{"formula": "(001)-oriented polar orthorhombic Hf0.5Zr0.5O2 (space group Pca2_1) between short-circuited titanium-terminated TiN(111) electrodes", "case": "8 cation planes thick, ordered alloy, rock-salt TiN strained to fit the film, abrupt single-domain model, polarization counted from cubic fluorite, with 1/6 O added for each outermost cation at its top interface, at the bottom electrode", "xc": "LDA on r2SCAN+rVV10 geometries", "remark": "the same calculation in r2SCAN+rVV10 missed its lab check; sensitive to spin; includes any change in the interface's bonding", "electron barrier with polarization pointing away from the electrode minus that with it pointing toward the electrode [eV]": 0.45}
{"formula": "wurtzite Zn0.67Mg0.33O(0001) film sandwiched between Al-terminated CoAl(001) electrodes under short-circuit conditions", "case": "8 cation planes thick, ordered alloy with zigzag chains of the rarer cation, CsCl-type CoAl strained to fit the film, single domain", "xc": "RPBE on r2SCAN+rVV10 geometries", "remark": "the same calculation in r2SCAN+rVV10 missed its lab check; an interface reacted; sensitive to the k-mesh; carriers spilled into the film in r2SCAN+rVV10, so barriers and fields reflect a pinned band edge, not the interface; includes any change in the interface's bonding", "electron barrier with polarization pointing away from the electrode minus that with it pointing toward the electrode [eV]": 0.21}